Compound, Symmetry, Case, Theory, Remark, "Maximum stable charge state, q_max [e]", Minimum stable charge q_min [e]
cubic ordered Ga0.875Al0.125As, "F-43m, No. 216", "substitutional antimony on the aluminum site (Sb_{Al}), ordered alloy", DD-RSH-CAM, a further charge may be stable, 2, 0.00